compound; space group; system; method; remark; result
ordered InP0.5Sb0.5; P3m1; -; r2SCAN meta-GGA; -; volume 30 Å³/atom
CuRu2Ta; I-4m2; -; DFT (PBEsol); -; "density of states within about 0.2 eV of the Fermi level 1.264 states/eV per atom; mean Fermi velocity 2.146 10⁵ m/s; shear modulus (Hill average) 96.08 GPa; Young's modulus (Hill average) 257.1 GPa; elastic constant C11 333.8 GPa; elastic constant C12 254.2 GPa"
AlGa2P2Sb; I-4m2; -; PET-OMat-S (machine-learned potential); -; bulk modulus 64 GPa
Li2In; Cmcm; -; DFT-LDA; -; energy of formation -0.4 eV/atom
LaPt4Zn; F-43m; -; N12; -; volume 18 Å³/atom
Cd3PbSe4; R3m; -; HSE06 hybrid DFT; -; "density 5.686 g/cm³; mean distance to the nearest neighbour 2.695 Å; lattice constant a 4.375 Å; lattice constant c 45.47 Å; mean distance from the Pb site to its 4 nearest neighbours 2.954 Å"
AgCu2Mg; P4/mmm; -; DFT-LDA; without LO-TO splitting; top optical phonon 310 cm-1
AgF6Na; R-3; +2% uniaxial strain along [1-100], other dimensions held; DFT (PBEsol); -; "energy relative to the unstrained cell 0.302 meV/atom; uniaxial stress, positive in tension 0.323 GPa"
ordered Sn2.5Si1.5Pb; R3m; -; HSE06 hybrid DFT; -; calculated band gap 0.0 eV
ZrWGeS6; P3m1; -; rVV10; -; calculated band gap 0.0 eV
ordered Ga0.8Al0.2P0.2As0.8; R3m; -1.5% biaxial strain in the (0001) plane; GFN1-xTB (tight binding); -; volume 23 Å³/atom
ordered Cu2Sn0.5Si0.5S3; Cm; -; HSE06 hybrid DFT; -; volume 19 Å³/atom